Computed values

hybrid DFT (HSE06) gives monoclinic As1 Be1 P1 Sn1 (Cc, monoclinic) an average bond length from Be to its 4 closest atoms of 2.232 Å.
DFT (r2SCAN) gives BeZnCd4S6 (Cm) an average bond length from Be to its 4 closest atoms of 2.138 Å and an average bond length from Zn to its 4 closest atoms of 2.330 Å.